Simulation summary

According to MACE-MPA-0 (machine-learned potential), Be4CsSb3 (P4/mmm, no. 123) has a ΔEf of 0.07 eV per atom.

According to LDA, AgAlO4Si (I-4, no. 82) has a bulk elastic modulus of 93 GPa.

At the PBEsol level, Au6Ba2GeSi (P4mm, no. 99) (P = 8 GPa) shows a cell volume per atom of 20.5 Å^3/atom.

According to DD-r2SCANH, Al5As3Se3 (Pmm2) (at 0.5 GPa) has a calculated energy band gap of 2.34 eV.

According to PBEsol, AgBa4NiO8 (Cmmm, no. 65) has a ΔEf of -1.85 eV per atom.

According to PET-OMat-S (machine-learned potential), PuMg2 (Fd-3m) has a ΔEf of 0.08 eV per atom.

At the LDA level, A15 GaV3 (Pm-3n, no. 223) (NSP calculation) shows an electronic DOS in a window of about ±0.2 eV centered on the Fermi energy of 1.850 states/eV per atom and an energy relative to the ferromagnetically initialized configuration of 0.00 meV per V atom.

According to PET-OMat-S (machine-learned potential), AsHf6P2 (P-62m, no. 189) has a bulk elastic modulus of 145 GPa.

At the r2SCAN level, AlAs2In4N3 (Cm, no. 8) ([010] axis strained uniaxially by -1%) shows an electronic DOS in a window of about ±0.2 eV centered on the Fermi energy of 0.072 states/eV per atom, an E_strain of 0.648 meV per atom and a longitudinal stress in uniaxial tension (+) or compression (−) of -1.106 GPa.

According to MS-B86bl, InN2Zr (Fd-3m, no. 227) has a calculated energy band gap of 0.00 eV.

According to optPBE-vdW, FeIrTa2V4 (Pm, no. 6) has an electronic DOS in a window of about ±0.2 eV centered on the Fermi energy of 0.719 states/eV per atom.

According to HSE06, TaW3Mo4Ru4Pt4 (Immm) (-4.5% biaxial strain in the (001) plane, other dimensions held) has an electronic DOS in a window of about ±0.4 eV centered on the Fermi energy of 0.450 states/eV per atom, an E_strain of 157.6 meV per atom and an average of the two in-plane principal stresses (tension taken as positive) of -41.94 GPa.

At the r2SCAN level, Zr6ZnSb2 (P-62m) (at 1 GPa) shows an a-axis length of 7.682 Å, a cell length c of 3.836 Å, a density of 7.253 g cm⁻³, a mean nearest-neighbour (NN) spacing of 2.858 Å, a shortest Zr–neighbor distance in the first coordination shell of 2.681 Å and a maximum first-shell bond length around zirconium of 3.318 Å.

At the PBEsol level, MnNi4Pd4 (I4/mmm, no. 139) shows a cell volume per atom of 12.6 Å^3/atom.

According to r2SCAN, Ca2GdIr (Cmcm, no. 63) has a ΔEf of -0.39 eV per atom.

At the r2SCAN+rVV10 level, AlB2N3 (C2/m, no. 12) shows a shortest N–neighbor distance in the first coordination shell of 1.410 Å and a maximum first-shell bond length around nitrogen of 1.515 Å.

According to r2SCAN+D3(BJ), Al2S4Zn (P-3m1, no. 164) has a calculated smallest direct gap of 1.485 eV.

According to r2SCAN, CoMoSi (F-43m, no. 216) has a net magnetization of 0.30 μB per atom.

At the r2SCAN+D3(BJ) level, C38H40Cl6N6O2S2 (P-1) (at 2 GPa) (remark: doubtful: the cell isn't fully relaxed; without LO-TO splitting) shows a highest-frequency Γ mode without LO–TO splitting of 3205 cm-1.

According to mBEEF, SrCuO2 (P4/mmm) (on the lattice of SrAgO2) has an electronic DOS in a window of about ±0.2 eV centered on the Fermi energy of 0.226 states/eV per atom and a mean carrier speed at the Fermi energy of 5.790 10⁵ m/s.

At the MGGAC level, Bi2Ge2Se5 (Cm, no. 8) shows an average electron effective mass of 0.21 m0.

According to r2SCAN, BaIn (Cmcm, no. 63) (remark: doubtful: it relaxed to a cell whose proportions differ from the given one's by over 8%) has a ΔEf of -0.54 eV per atom.

At the HSE06 level, ordered Al0.5Ga0.5B2 (Fddd, no. 70) shows a calculated energy band gap of 0.00 eV.

At the PBEsol level, Fe2O9RuSr3 (P-3m1, no. 164) shows an a-axis length of 5.448 Å, a cell length c of 6.680 Å, a density of 5.993 g cm⁻³ and a mean nearest-neighbour (NN) spacing of 2.083 Å.